Computed values

DFT-HSE06 predicts that near-interfacial V_O in an amorphous La$_{2}$O$_{3}$/SiO$_{2}$ bilayer, both layers amorphous (site in the amorphous SiO$_{2}$ film, 6.0 Å off interface 1, CN = 2 (Si)) (remark: one site in one model; a metastable level; this method missed its lab check) has a +2/+1 trap level above the valence band edge of amorphous La$_{2}$O$_{3}$ of 0.67 eV, an E$_{C}$ − E$_{t}$ (+2/+1, a-La$_{2}$O$_{3}$) of 4.06 eV, a +2/+1 trap level above the valence band edge of amorphous SiO$_{2}$ of 2.66 eV, an E$_{C}$ − E$_{t}$ (+2/+1, a-SiO$_{2}$) of 4.81 eV, a -1/-2 trap level above the valence band edge of amorphous La$_{2}$O$_{3}$ of 4.32 eV and an E$_{C}$ − E$_{t}$ (-1/-2, a-La$_{2}$O$_{3}$) of 0.41 eV.